Calculated properties

Formula, Symmetry, Method, ε_∞, Ionic part of the relative permittivity, Refractive index, Birefringence, sub-bandgap reflectance, Electronic polarizability volume [Å³ per formula unit]
SrTi4(AsO4)6, No. 148, r²SCAN, 3.73, 13.5, 1.93, 0.005, 0.101, 56.1
double perovskite strontium magnesium molybdate, No. 87, r²SCAN, 4.41, 19.0, 2.10, 0.007, 0.126, 15.6